Simulation summary

Compound; System; Functional; Remark; Number of electrons that the defect gives the bottom electrode's own atoms (Bader); Number of electrons that the defect gives the top electrode's own atoms (Bader)
ferroelectric Pca2_1 HfO2(111) film sandwiched between Ru(0001) electrodes under short-circuit conditions; 6 cation planes thick, hcp Ru strained to fit the film, abrupt single-domain model, polarization counted from cubic fluorite, polarized from bottom to top, with one O vacancy just under cation plane 2 from the bottom (by its place in the cubic fluorite), on a site that is threefold in the bulk, one per 45 Å², neutral cell; r2SCAN+rVV10; "not checked against measurements; the defect may be spread over several sites"; 0.86; 0.02